Simulation summary

S_O in monoclinic C7H7LiO4 (P21/c, No. 14) (site 4e at 0.24 0.05 0.25, in equilibrium with the phases into which the crystal would decompose) was studied in r2SCAN+rVV10 with HSE06 band edges (remark: further charges may be stable), where its energy of defect formation with the Fermi level at the gap centre equals 0.36 eV. Within r2SCAN+rVV10 with HSE06 band edges, Va_S in monoclinic Se2S (C2, No. 5) (remark: From another starting structure this defect rearranged the whole cell, so a lower form exists, its energies are upper limits, and its levels may be wrong) is found to have a no. of unpaired e⁻ (charge +1) of 1, a no. of unpaired e⁻ (charge 0) of 0.00, a no. of unpaired e⁻ (charge -1) of 1 and a no. of unpaired e⁻ (charge -2) of 0.00. Within r2SCAN+rVV10 with HSE06 band edges, In_Cd in wurtz-kesterite SnCdAg2S4 (in the growth that favours it most) is found to have a formation energy (charge +1, Fermi level at VBM) of -0.52 eV, a formation energy (charge 0, Fermi level at VBM) of 1.04 eV and a formation energy (charge -1, Fermi level at VBM) of 2.99 eV. Te_i in B3 MgTe (in the growth that favours it most) was studied in r2SCAN+rVV10 with HSE06 band edges (remark: further charges may be stable), where its energy of defect formation with the Fermi level at the gap centre equals 1.57 eV. Within r2SCAN, neutral Va_Mg in rhombohedral AgMg16La2 (R3m, No. 160) (site 9b at 0.17 0.83 0.85, Mg-rich) is found to have an unrelaxed formation energy E_f of 1.22 eV and a change in net magnetic moment of 0.0 Bohr magnetons. Cu_i in sulvanite-type VCu3Te4 was studied in r2SCAN+rVV10 with HSE06 band edges, where its no-phonon line energy for hole trapping by the defect in charge state 0 equals 0.70 eV, its reorganisation energy λ for hole capture by a centre of charge 0 equals 0.04 eV, its PL peak position for radiative hole capture by the 0 charge state equals 0.66 eV and its emission FWHM at 300 K for hole capture in charge state 0 equals 0.11 eV. a (010)-oriented orthorhombic VAgRb2S4 surface (Fddd, No. 70) (terminated by 2 S over Rb2AgV) was studied in r2SCAN+rVV10, where its energy of occupied surface states above the valence band maximum equals 0.51 eV, its unoccupied surface-state position below the conduction band edge equals 0.13 eV and its scalar surface stress ½ Tr f (positive if tensile) equals -0.2 N/m. Va_O in orthorhombic NbCsB2O6 (Pmn21, No. 31) (site 2a at 0 0.94 0.39, in the growth that favours it most) was studied in r2SCAN with HSE06 band edges (remark: further charges may be stable), where its energy of defect formation with the Fermi level at the gap centre equals -1.50 eV. Within r2SCAN, dilute Ti_W in orthorhombic W2C (Pbcn, No. 60) is found to have an enthalpy of solution at saturation of -0.25 eV and a volume change of -0.2 Å³ per solute atom. Within r2SCAN, a (111)-oriented cubic IrCoTaMg surface (F-43m, No. 216) (terminated by a half-occupied layer of Co over Ta) is found to have a work function Φ of 3.86 eV. a (100)-oriented monoclinic Y2OS2 surface (P21/c, No. 14) (terminated by S over Y, from the bulk band edges) was studied in HSE06, where its electron affinity χ equals 2.08 eV. Within r2SCAN with HSE06 band edges, S_C in monoclinic B4C (Cm, No. 8) (site 2a at 0.2 0 0.99) is found to have an emission FWHM at 300 K for hole capture in charge state +1 of 0.42 eV. Within r2SCAN with HSE06 band edges, a vanadium-on-Ca substitution in orthorhombic antiperovskite Ca3SiO (Pnma, No. 62) (site 4c at -0.0 0.25 0.04, in the growth that favours it most) is found to have an energy of defect formation with the Fermi level at the gap centre of 1.96 eV. Within r2SCAN with HSE06 band edges, Zn_Mg in hexagonal MgCN2 (P63/mmc, No. 194) is found to have a no. of unpaired e⁻ (charge 0) of 0.00 and a no. of unpaired e⁻ (charge -1) of 1. C on Al's site next to Si on Al's site in alpha-Al2O3 (R-3c) was studied in r2SCAN, where its (+3/+2) defect level above the top of the valence band equals -0.54 eV, its (+2/+1) defect level above the top of the valence band equals 3.46 eV, its (+1/0) defect level above the top of the valence band equals 3.96 eV and its (0/-1) defect level above the top of the valence band equals 4.70 eV. Within r2SCAN with HSE06 band edges, Mg_Y in monoclinic ScYO2Se (P21/m, No. 11) (in the growth that favours it most) (remark: further charges may be stable) is found to have a formation energy (charge 0, Fermi level at VBM) of 1.42 eV and a formation energy (charge -1, Fermi level at VBM) of 1.94 eV.